According to PET-OMAD-S (machine-learned potential), Cd<sub>3</sub>Zn<sub>3</sub>S<sub>5</sub>Se (P3m1) has a shear modulus (Hill average) of 22.75 GPa, a Young's modulus (Hill average) of 61.03 GPa, an elastic constant C11 of 93.18 GPa, an elastic constant C12 of 50.15 GPa, an elastic constant C13 of 43.50 GPa and an elastic constant C33 of 118.0 GPa.
At the PET-MAD-S 1.6 (machine-learned potential) level, Ac2YTl3Te6 (C2/m) shows a shear modulus (Hill average) of 16.61 GPa, a Young's modulus (Hill average) of 41.26 GPa, a highest zone-centre vibration of the computed cell of 144.1 cm⁻¹, an energy of mixing from AcTlTe2 and YTlTe2 in the R-3m structure of 13.86 meV/atom, a Poisson's ratio (Hill average) of 0.242 and a longitudinal speed of sound in a polycrystal of 2.665 km/s.
According to PET-OMAD-S (machine-learned potential), Ta<sub>8</sub>Al (I4/mmm) has a shear modulus (Hill average) of 37.66 GPa, a Young's modulus (Hill average) of 105.5 GPa, an elastic constant C11 of 200.2 GPa, an elastic constant C12 of 177.8 GPa, an elastic constant C13 of 152.7 GPa and an elastic constant C33 of 223.1 GPa.
At the PET-OMAD-S (machine-learned potential) level, B19 MoRh (Pmma) shows a shear modulus (Hill average) of 108.3 GPa, a Young's modulus (Hill average) of 283.6 GPa, a Poisson's ratio (Hill average) of 0.310, a longitudinal speed of sound in a polycrystal of 5.822 km/s, a transverse speed of sound in a polycrystal of 3.057 km/s and an elastic Debye temperature of 419.8 K.